{"formula": "tetragonal C2NTi6", "sg": "P4_2/mnm", "xc": "DFT (r2SCAN)", "line resistivity at 8 nm linewidth and 300 K (square cross-section, r2SCAN with any spin-orbit coupling correction) [micro-ohm cm]": 31.1, "electron Drude lifetime τ_D at room temperature from r2SCAN, with spin–orbit correction if any [fs]": 12.6, "phonon-limited resistivity at 77 K from the Ziman formula (r2SCAN, including any spin-orbit correction) [micro-ohm cm]": 1.98, "Drude plasma energy at the r2SCAN level, with any correction for the spin-orbit interaction [eV]": 3.75, "phonon-limited temperature coefficient of resistivity α (300 K) [% per K]": 0.439, "resistivity anisotropy ρ_max/ρ_min (r2SCAN, with any spin-orbit correction)": 1.52}
{"formula": "tetragonal AgKSn3", "sg": "I4mm", "xc": "the Boltzmann equation for a metal (r²SCAN, scaled by Ziman's formula, with PBEsol's spin-orbit correction)", "phonon-limited resistivity at 77 K from the Ziman formula (r2SCAN, including any spin-orbit correction) [micro-ohm cm]": 7.59}
{"formula": "cubic BaO6SnSrZr", "sg": "F-43m", "xc": "DD-r²SCANH with spin-orbit coupling", "minimum direct energy gap less the fundamental gap with the dielectric-dependent hybrid DD-r²SCANH [eV]": 0.00}
{"formula": "monoclinic AgBiPd3", "sg": "P2_1/m", "case": "(010) surface plane", "xc": "DFT-PBEsol", "WF [eV]": 4.71}